## amorphous form of InGaZnO4, O atom (neighbours Ga at 1.87 Å (which has 4 O), Zn at 1.94 Å (5 O), Zn at 2.07 Å (4 O)), pristine structure from quench run 5
r2SCAN ΔSCF results
remark: not checked against measurements; a learned potential made the glass
core-level O 1s binding-energy shift (relative to its element's mean in the defect-free film): -0.72 eV